Calculated properties

YPd<sub>4</sub>Ge<sub>12</sub> in Im-3 by r2SCAN meta-GGA → states at the Fermi level per eV per atom of its element (Y 4d) 0.48, states at the Fermi level per eV per atom of its element (Pd 4d) 0.12, states at the Fermi level per eV per atom of its element (Ge 4s) 0.047, states at the Fermi level per eV per atom of its element (Ge 4p) 0.59
Y2Pt4ZnAl3 in P-4m2 by r2SCAN meta-GGA → plasma frequency 4.48 eV, rms Fermi velocity 5.49 ×10⁵ m/s, resistivity times mean free path 14.0 ×10⁻¹⁶ Ω m², lowest plasma frequency 3.43 eV, highest plasma frequency 4.93 eV, resistivity times mean free path along best axis 11.4 ×10⁻¹⁶ Ω m²